First-principles data

Mg₂ZnTe₃ (space group Cc), conduction-band electrons | r2SCAN + spin-orbit coupling | Seebeck coefficient at 900 K (doping 1e+18 per cm³): -491 μV/K | Seebeck coefficient at 900 K (doping 1e+19 per cm³): -307 μV/K | Seebeck coefficient at 900 K (doping 1e+20 per cm³): -195 μV/K | Seebeck coefficient at 900 K (doping 1e+21 per cm³): -124 μV/K
germanium diselenide (space group Ibam), conduction-band electrons | r2SCAN + spin-orbit coupling | Seebeck coefficient at 900 K (doping 1e+18 per cm³): -542 μV/K | Seebeck coefficient at 900 K (doping 1e+19 per cm³): -352 μV/K | Seebeck coefficient at 900 K (doping 1e+20 per cm³): -170 μV/K
ordered Mg₀.₇₅Zn₀.₂₅O (space group Cm), hole-type charge carriers | HSE06 + spin-orbit coupling | Seebeck coefficient at 900 K (doping 1e+18 per cm³): 842 μV/K | Seebeck coefficient at 900 K (doping 1e+19 per cm³): 644 μV/K | Seebeck coefficient at 900 K (doping 1e+20 per cm³): 446 μV/K | Seebeck coefficient at 900 K (doping 1e+21 per cm³): 253 μV/K
MgAlON (space group Pca21), holes | r2SCAN + spin-orbit coupling | Seebeck coefficient at 900 K (doping 1e+18 per cm³): 739 μV/K | Seebeck coefficient at 900 K (doping 1e+19 per cm³): 541 μV/K | Seebeck coefficient at 900 K (doping 1e+20 per cm³): 343 μV/K | Seebeck coefficient at 900 K (doping 1e+21 per cm³): 154 μV/K